HSE06 ΔSCF on r²SCAN+rVV10 geometries gives a C atom (in C2H2; bonded to H and C, and to Si of the surface) of reacted C2H2 (turned into C2H3O (with OH from the slab, on Si)) on α-cristobalite SiO2 (101) with silanol number α_OH = 4.9 nm⁻² (single silanols) (areal coverage of 0.61 per square nanometer) (remark: not checked against measurements; other products may be lower) a C 1s core-level shift (CLS) referenced to the C with H and C as bonded neighbors in isolated gas-phase C2H2 of -1.77 eV.
B3LYP-D4/C-PCM with no outer waters gives aqueous [MoOF2(OH)(H2O)2] (distorted octahedral, doublet) (remark: a structure keeps a stray imaginary mode) a r(O–H) for the most positive H of 0.974 Å, a ZPE of 183.5 kJ/mol and a coordination number of the Mo center of 6.